{"formula": "interstitial H atom close to the interface between SiO2 and Si(001) (model no. 3)", "case": "0.5 Å inside a-SiO2 from interface 1, Si coordination number 1 (q = +1) and 1 (q = -1)", "xc": "TASK", "remark": "one site in one model; shallow levels aren't counted", "defect charge stable across the Si bandgap [e]": 1}